First-principles data

crystal & space group & case & functional & result \\
\hline
SnSiC & Imm2 & - & vdW-DF-cx & D(E) averaged from about 0.2 eV below to about 0.2 eV above EF 0.214 states/eV per atom \\
AgCuIn & I4mm & - & optB86b-vdW & D(E) averaged from about 0.2 eV below to about 0.2 eV above EF 0.260 states/eV per atom; mean Fermi speed 11.85 10⁵ m/s \\
Mo₃In & Pm3̄n & - & SG4 & D(E) averaged from about 0.2 eV below to about 0.2 eV above EF 0.522 states/eV per atom \\
Ta₂VSi₂ & P4/mbm & - & HSE06 & D(E) averaged from about 0.2 eV below to about 0.2 eV above EF 0.438 states/eV per atom \\
WAlO₄ & Cmmm & - & vdW-DF3-opt2 & D(E) averaged from about 0.2 eV below to about 0.2 eV above EF 0.214 states/eV per atom \\
ScRhSi & P6̄2m & - & PBEsol & D(E) averaged from about 0.2 eV below to about 0.2 eV above EF 0.369 states/eV per atom; Hill shear modulus 88.19 GPa; Young's modulus (Voigt–Reuss–Hill average) 224.7 GPa; c11 287.2 GPa; c12 96.90 GPa; c13 126.9 GPa \\
ScPt₂Si₂ & I4/mmm & - & PBEsol & D(E) averaged from about 0.2 eV below to about 0.2 eV above EF 0.557 states/eV per atom \\
TiRh5 & Cmmm & -1% uniaxial strain along [001] & HISS & D(E) averaged from about 0.2 eV below to about 0.2 eV above EF 0.572 states/eV per atom; E(ε) − E(0) 1.313 meV atom⁻¹; uniaxial stress (tension positive) -3.025 GPa \\